First-principles data

HSE06 predicts that AcHO (space group F-43m) (temperature: 300) has a component of the lattice thermal conductivity tensor along c at 300 K (DFT-HSE06, BTE) of 20.47 W/m-K. HSE06 gives columbite-type magnesium metavanadate (temperature: 300) a component of the lattice thermal conductivity tensor along c at 300 K (DFT-HSE06, BTE) of 5.26 W/m-K.